Formula  Space group  System  Functional  Result
Ge₂SSe  P2₁/m  two-dimensional structure, 1 ML  rev-vdW-DF2  electron band mass 0.28 m₀
Hf5ZrTiN7  R3m  -  PET-OMat-S (machine-learned potential)  bulk modulus B 249 GPa
W₃S₅Se  Cm  two-dimensional structure, 2L  r2SCAN+D3(BJ)  average nearest-neighbor distance ⟨dNN⟩ 2.417 Å; vertical distance between the top and bottom atoms 9.612 Å; average interlayer distance d 6.315 Å
HfSiC₂  R3m  (112̄0) slab, 9.8-Å-thick slab  DFT-PBE  valence band maximum below the vacuum level 3.72 eV
Ga₃P₂As  P3m1  (112̄0) slab, 3.9-Å-thick slab  DFT (LDA)  average nearest-neighbor distance ⟨dNN⟩ 2.287 Å; distance between the top and bottom atomic planes of the slab 2.578 Å; separation of the closest pair of atoms 2.263 Å
Ag₂AlGaAs₂I₂  C2  (100) slab, 15.3-Å-thick slab  DFT-PBEsol  valence band maximum below the vacuum level 4.88 eV
TiSnS₄  P2/m  -  PBE+D3(BJ)  ΔEf -0.89 eV atom⁻¹
MoRu  P6̄m2  -  rVV10  density of states within about 0.2 eV of the Fermi energy 0.895 states/eV per atom; average electron speed at the Fermi level 5.116 10⁵ m/s